First-principles data

AuCuF₆ (R3̄) (+4.5% shear strain between [0001] and [11-20]) was studied in LDA (remark: doubtful: it relaxed to a cell whose proportions differ from the given one's by over 8%), where its lowest optical phonon at the zone centre (negative if imaginary) equals 117.7 cm⁻¹.
B₂NAs (Pmn2₁) (on the lattice of B2NP) was studied in WC, where its density of states within about 0.2 eV of the Fermi level equals 0.052 states/eV per atom.